[r2SCAN meta-GGA] Zr3C (space group R-3m): formation energy = -0.47 eV/atom
[r2SCAN meta-GGA] NdPdSn (space group P-62m): field gradient Vzz (Sn) = 9.75 ×10²¹ V/m², field gradient's asymmetry (Sn) = 0.29
[r²SCAN+rVV10 shifted to the HSE06 gap] CdGaAlTe4 (space group I-4): refractive index at long wavelengths = 2.81, electronic permittivity = 7.91, refractive index at 589 nm = 3.23, birefringence at long wavelengths = 0.011, birefringence at 589 nm = 0.007, onset of direct absorption at 1 per μm = 2.18 eV
[r2SCAN meta-GGA] K2Cr2GeS6 (space group C2/m): hole mass (along b) = 1.1 m_e, hole mass (along a) = 2.1 m_e
[r2SCAN meta-GGA] Ba2Pd2Ag (space group Immm): interband ε2 (3 eV) = 8.8, interband ε2 (5 eV) = 4.6
[r2SCAN meta-GGA] RbK2CdF5 (space group Immm): field gradient Vzz (Rb) = 3.62 ×10²¹ V/m², field gradient's asymmetry (Rb) = 0.56, quadrupole coupling size (Rb) = 11.7 MHz, highest NQR line (Rb) = 6.14 MHz, field gradient Vzz (K) = -2.15 ×10²¹ V/m², field gradient's asymmetry (K) = 0.43
[r²SCAN+rVV10] C13H9NO4 (space group P-1): electron effective mass = 27.00 m_e
[r2SCAN meta-GGA] FePtCu (space group Imm2): shear modulus = 75.0 GPa, Young's modulus = 200 GPa, Poisson ratio = 0.33, density = 13.2 g/cm³, hydrostatic bulk modulus = 198 GPa, universal anisotropy index = 0.98
[r2SCAN meta-GGA] Mn2FeIrP2 (space group Pmc21): states at the Fermi level = 0.56 per eV per atom
[r2SCAN meta-GGA] NaAlGe (space group P4/nmm): plasma frequency = 1.45 eV, rms Fermi velocity = 3.88 ×10⁵ m/s, resistivity times mean free path = 106 ×10⁻¹⁶ Ω m², lowest plasma frequency = 0.31 eV, highest plasma frequency = 1.76 eV, resistivity times mean free path along best axis = 73.2 ×10⁻¹⁶ Ω m²
[r2SCAN meta-GGA] Tm2Fe2Si2C (space group C2/m): plasma frequency = 1.58 eV, rms Fermi velocity = 2.11 ×10⁵ m/s, resistivity times mean free path = 46.2 ×10⁻¹⁶ Ω m², lowest plasma frequency = 1.28 eV, highest plasma frequency = 1.77 eV, resistivity times mean free path along best axis = 37.0 ×10⁻¹⁶ Ω m²
[r2SCAN meta-GGA] Ba2Pd6GeB (space group R-3m): mean interband ε2 from 800 to 2500 nm = 30
[r2SCAN meta-GGA] UPt2Si2 (space group C2/m): states at the Fermi level per eV per atom of its element (U 6d) = 0.38, states at the Fermi level per eV per atom of its element (U 5f) = 1.05, states at the Fermi level per eV per atom of its element (Pt 5d) = 0.23, states at the Fermi level per eV per atom of its element (Si 3p) = 0.20
[r²SCAN+U] Ba2BiCoO6 (space group I4/mmm): electron effective mass = 0.51 m_e
[r²SCAN+rVV10] BaSr2Te3 (space group P-3m1): shear modulus = 21.4 GPa, Young's modulus = 53.4 GPa, Poisson ratio = 0.25, density = 4.93 g/cm³, hydrostatic bulk modulus = 35.1 GPa, universal anisotropy index = 1.2
[r²SCAN+rVV10] NaLi2InBr6 (space group R3): volume = 25.8 Å³/atom
[r²SCAN+rVV10] ordered Ba0.75Sr0.25S (space group P4/mmm): bulk over shear modulus = 1.71, longitudinal sound speed = 4.54 km/s, transverse sound speed = 2.60 km/s, mean sound speed = 2.89 km/s, Debye temperature = 273 K, minimum lattice thermal conductivity = 0.54 W/(m K)
[r2SCAN meta-GGA] SmPd2As2 (space group I4/mmm): elastic constant (C11) = 156 GPa, elastic constant (C12) = 82.8 GPa, elastic constant (C13) = 105 GPa, elastic constant (C33) = 162 GPa, elastic constant (C44) = 41.9 GPa, elastic constant (C66) = 30.6 GPa
[r²SCAN+rVV10 shifted to the HSE06 gap] Na2RaSnS4 (space group I-42m): refractive index at 589 nm (across c) = 2.19, refractive index at 589 nm (along c) = 2.18
[r2SCAN meta-GGA] Sr3Ca2Mg (space group Cmmm): permittivity at 633 nm (ε1) = -6.7, permittivity at 633 nm (ε2) = 4.5
[r2SCAN meta-GGA] AgCuAlF6 (space group P-31c): distance to the next valence band of its spin = 0.08 eV
[r²SCAN+U] BaLaNiNbO6 (space group P1): log moment slope with log volume = 0.00, hydrostatic bulk modulus = 151 GPa
[r²SCAN+rVV10] WMoSe3S (space group P3m1): electron density of states mass = 0.95 m_e, effective density of conduction states at 300 K = 2.3e+19 per cm³, distance to the next conduction band = 0.59 eV, hole mass = 1.0 m_e, hole density of states mass = 0.89 m_e, effective density of valence states at 300 K = 2.1e+19 per cm³
[r2SCAN meta-GGA] Nb6NiGa (space group Pm-3): formation energy = -0.14 eV/atom